| formula | space group | system | functional | remark | result |
|---|---|---|---|---|---|
| Zn₂MgSSe₂ | No. 44 | (010) face, film thickness 10.0 Å | HSE06 | - | E_vac − E_VBM 6.48 eV |
| InNi₂PdSb | No. 156 | (112̄0) face, film thickness 6.3 Å | r²SCAN+rVV10 | - | density of states N(E) averaged over approximately E_F ± 0.2 eV 0.636 states/eV per atom |
| AgKF₅ | - | (100) slab, about 13 Å thick, orientation given in the ordered crystal's axes, with chlorine in place of the outermost fluorine | PBEsol | - | average nearest-neighbour interatomic distance 2.093 angstrom; geometric thickness (center to center of the outermost atoms) 12.70 angstrom; nearest-neighbor distance between a substituted site and the rest of the film 2.256 angstrom |
| zinc-blende mercuric selenide | - | Sn atom occupying a Hg lattice site, 1/16 substitution | SCAN+rVV10 | doubtful: it includes the strain energy of another functional's geometry | energy of substitution 0.36 eV |
| zircon-type lutetium orthovanadate | - | - | HSE06+BSE | - | reflectance R at λ = 589 nm 13.66 %; index of refraction at 589 nm 2.172 |
| Fe10Si | - | (100) film, about 10 Å thick, with Co for the outermost Fe | optPBE-vdW | - | net magnetization 2.03 Bohr magnetons per atom |
| O′3-type Na₃SbCo₂O₆ | - | (010) face, film thickness 9.1 Å | r²SCAN+rVV10 | doubtful: it includes the strain energy of another functional's geometry | surface energy per unit area 0.81 J m⁻² |
| Al2GaB3N6 | P31m | - | PBEsol | - | calculated minimum direct band gap 3.966 eV |
| B₆N₃P₂As | No. 156 | - | HISS+SOC | - | density of states N(E) averaged over approximately E_F ± 0.4 eV 0.004 states/eV per atom |
| Cu₂Sb₂S₅ | - | two-dimensional (2D) nanosheet | PBEsol | - | density of states N(E) averaged over approximately E_F ± 0.4 eV 0.532 states/eV per atom |
| Zr₅Sc₄ | No. 139 | (110) face, film thickness 13.5 Å | HISS | doubtful: it includes the strain energy of another functional's geometry | surface energy per unit area 1.14 J m⁻² |
| Zr2Ge | P-62m | - | r2SCAN | - | density of states N(E) averaged over approximately E_F ± 0.4 eV 0.633 states/eV per atom |